DFT results

compound & space group & system & measured & theory & remark & result \\
\hline
Sc2CI2 & R-3m & initialized in the C2/m phase & - & HSE06+D3 & - & density 5.063 g/cm³; mean distance to the nearest neighbour 2.613 Å; lattice constant a 3.632 Å; lattice constant c 30.64 Å; shortest distance from Sc to another atom 2.405 Å \\
LuInSn2 & P4/nmm & - & - & HISS+SOC & - & density of states within about 0.2 eV of the Fermi level 0.348 states/eV per atom \\
In3Al2N4Sb & R3m & at 4.5 GPa & - & LDA & - & volume 15.6 Å³ per atom \\
TaPtNi2 & P4/mmm & - & - & AM05 & - & formation energy -0.39 eV per atom \\
Ba4Bi2O & I4mm & - & - & LDA & doubtful: it includes the strain energy of another functional's geometry & formation energy -1.56 eV per atom \\
BaTaO3 & Pm-3m & - & - & PBEsol & - & volume 13.5 Å³ per atom \\
Mg2Zn4Se5Te & Cm & biaxially strained by +2% in the (100) plane & - & HSE06 & - & theoretical smallest direct gap 2.033 eV; energy relative to the unstrained cell 6.185 meV/atom; mean in-plane stress, positive in tension 2.014 GPa \\
Cd4SnTe5 & R-3m & - & - & SevenNet-l3i5 (machine-learned potential) & - & shear modulus (Hill average) 18.20 GPa; Young's modulus (Hill average) 48.18 GPa; elastic constant C11 68.96 GPa; elastic constant C12 33.20 GPa; elastic constant C13 34.55 GPa; elastic constant C33 67.36 GPa \\
CaAg2Se4 & I41/a & - & - & r²SCAN & doubtful: two programs disagree under PBEsol & lattice constant c 12.33 Å \\
IrCo5Ag2 & Amm2 & - & - & PBEsol & - & volume 12.6 Å³ per atom \\
ordered In0.75Al0.25As0.5Sb0.5 & P3m1 & - & - & r²SCAN & - & formation energy -0.29 eV per atom \\
GaSb & - & - & microindentation hardness = 469 kgf/mm², longitudinal speed of sound = 4.3 km/s, transverse speed of sound = 2.52 km/s, Debye temperature = 266 K (referred to 0 K) & r²SCAN & - & Vickers hardness (empirical estimate) 5.136 GPa; longitudinal speed of sound in a polycrystal 4.237 km/s; transverse speed of sound in a polycrystal 2.484 km/s; elastic Debye temperature 267.4 K \\
MnNiV2O7 & C2 & [001] axis strained uniaxially by -1.5% & - & r²SCAN & not the ground state & magnetic moment 0.64 μB per atom \\
Cd2HgZn2Te5 & R3m & R3m order with 30% unlike pairs & - & PET-OMat-S (machine-learned potential) & - & shear modulus (Hill average) 15.46 GPa; Young's modulus (Hill average) 40.65 GPa; elastic constant C11 59.88 GPa; elastic constant C12 25.84 GPa; elastic constant C13 22.49 GPa; elastic constant C33 67.98 GPa \\
ordered SrZr0.5Ti0.5O3 & C2/m & - & - & rigid-ion Morse (force field) & - & volume 13.1 Å³ per atom \\
Zr2Pt2GaBi & I-42d & biaxially strained by -1% in the (110) plane & - & r²SCAN+D3(BJ)-ATM & - & electron effective mass 0.85 electron masses \\
LuIn2 & P6/mmm & - & - & r²SCAN & - & elastic constant C13 45.63 GPa; elastic constant C33 109.1 GPa; elastic constant C44 49.11 GPa; Poisson's ratio (Hill average) 0.314; longitudinal speed of sound in a polycrystal 3.393 km/s; transverse speed of sound in a polycrystal 1.767 km/s \\
ordered Hg0.75Zn0.25Se0.5Te0.5 & Pmm2 & - & - & PBEsol & - & lowest optical phonon at the zone centre (negative if imaginary) 18.94 cm⁻¹ \\
MnCu3Zn4 & P4/mmm & - & - & PBEsol+DMFT & - & largest lasting moment of a d shell in the paramagnet 2.617 μB; largest instantaneous moment of a d shell 2.977 μB \\
Ir7Ni & Fm-3m & - & - & r²SCAN & - & formation energy 0.02 eV per atom \\
Cd7S2Se2Te3 & R-3m & - & - & PBEsol & - & volume 23.6 Å³ per atom \\
Hf3VMoC5 & Cm & - & - & r²SCAN & - & volume 11.3 Å³ per atom \\
V5W2 & R-3m & - & - & WC & - & density of states within about 0.2 eV of the Fermi level 1.272 states/eV per atom \\
NbCo & P2/m & - & - & r²SCAN & - & density of states within about 0.2 eV of the Fermi level 1.093 states/eV per atom \\
RbKMg2BiSb & Pmm2 & - & - & HSE06 & doubtful: it includes the strain energy of another functional's geometry & energy relative to the Imm2 order 0.878 meV/atom \\
ordered Pb2CdO2Br0.5Cl1.5 & P1 & - & - & LDA & - & hole mass (harmonic mean over directions) 1.213 m_e \\
Sr2AuSbO6 & C2/m & - & - & MACE-MPA-0 (machine-learned potential) & without LO-TO splitting & highest zone-center phonon 657 cm⁻¹ \\
LaAu2Hg2 & I4/mmm & - & - & MACE-MPA-0 (machine-learned potential) & - & lowest optical phonon at the zone centre (negative if imaginary) 30.33 cm⁻¹ \\
Rb2CuBr7 & I4/mmm & - & - & MS-PBEl & doubtful: it includes the strain energy of another functional's geometry & formation energy -0.84 eV per atom \\
ordered LiMg0.5Cd0.5Sb & P-4m2 & - & - & LDA & without LO-TO splitting & highest zone-center phonon 333 cm⁻¹ \\
MoPd2 & Fmmm & constrained to the CrPd2 lattice & - & AM05 & - & density of states within about 0.4 eV of the Fermi level 0.709 states/eV per atom \\
La7YO12 & Pm & +1.6% biaxial strain in the (001) plane & - & PBEsol & - & volume 15.4 Å³ per atom \\